Calculated properties

Compound	Symmetry	Case	Method	Remark	Result
MgO	Fm-3m, No. 225	Ni_i center	r²SCAN with HSE06 band edges	a lower state may be missing; less sure for a partly filled d or f shell; the host's gap may be too narrow	(2+/1+) double donor level above the valence band 2.06 eV; (2+/1+) double donor level below the conduction band 4.48 eV; (1+/0) donor level above the valence band 4.04 eV; donor ionization energy (1+/0) 2.50 eV
monoclinic HfO2	P21/c	Sr on Hf's site, net spin 1 μB at charge +1 and 0 μB at charge 0, in a metastable form at charge 0	r²SCAN	this method missed its lab check	(1+/0) donor level above the valence band 0.06 eV; donor ionization energy (1+/0) 4.53 eV
YAG (Y3Al5O12)	Ia-3d	Ge on Y's site	r²SCAN with HSE06 band edges	the host's gap may be too narrow; this method missed its lab check	(1+/1-) transition level above the valence band 3.23 eV; (1+/1-) transition level below the conduction band 3.02 eV
free-standing 2H-WSe2 monolayer with an Ni interstitial inside the layer	-	-	HSE	the same atoms are lower as another defect; a charge is only barely stable; such values missed their lab check	acceptor ionization energy (0/1-) 2.07 eV; (0/1-) acceptor level below the conduction band 0.01 eV; (0/-1) transition level referenced to vacuum -3.41 eV
beta-Si3N4	-	B_i center	HSE	a lower state may be missing; the guest may have taken a host atom's site; the host's gap may be too narrow; this method missed its lab check	(2+/1+) double donor level above the valence band 1.66 eV; (2+/1+) double donor level below the conduction band 4.11 eV; (0/3-) transition level above the valence band 4.09 eV; (0/3-) transition level below the conduction band 1.68 eV
bixbyite In2O3	Ia-3	S on O's site, net spin 0 μB at charge +4 and 1 μB at charge +3, in a metastable form at charge +4	HISS	the same atoms are lower as another defect; one charge is never the lowest (negative U); this method missed its lab check	(4+/3+) transition level above the valence band 1.14 eV; (4+/3+) transition level below the conduction band 2.41 eV
zincite (ZnO)	-	P_i center	r²SCAN with HSE06 band edges	a lower state may be missing; the host's gap may be too narrow	(1+/0) donor level above the valence band 2.29 eV; donor ionization energy (1+/0) 0.26 eV
ordered Hf0.5Zr0.5O2	Pc, No. 7	Ti_Hf center, an ordered alloy, in its lowest form at each charge	DD-r²SCAN	not checked against measurements	(1-/2-) double acceptor level above the valence band 5.45 eV; pressure coefficient of the energy separation from the VBM up to the (-1/-2) level 31 meV/GPa; pressure coefficient of the (-1/-2) transition level relative to the conduction band, as depth below the CBM -17 meV/GPa